Simulation summary

transition-state theory on r2SCAN+rVV10 (no better than guessing on published processes) run on H-Ge(100) (2×1, singly terminated dimer atoms) relative to a-SiO2 at a surface OH coverage of 4.1 nm⁻², initial uptake of BCl3 with no inhibitor, precursor partial pressure 10 Pa (remark: this method missed its lab check on sticking probabilities; first steps on ideal surfaces, not a film's selectivity; one patch of a glass that a learned potential made; the limits are for a further step that takes 1 s or no time; the slab has a lower form; this approach missed its lab check on selectivity) finished: log10 relative uptake rate (H-terminated Ge vs. SiO2, 400 °C, lower limit) = -11.6, log10 relative uptake rate (H-terminated Ge vs. SiO2, 500 °C, lower limit) = -10.1, log10 relative uptake rate (H-terminated Ge vs. SiO2, 600 °C, lower limit) = -8.9, upper-bound log10 relative uptake rate on H-passivated Ge with respect to SiO2 at 400 °C = -5.4, upper-bound log10 relative uptake rate on H-passivated Ge with respect to SiO2 at 500 °C = -4.7, upper-bound log10 relative uptake rate on H-passivated Ge with respect to SiO2 at 600 °C = -4.1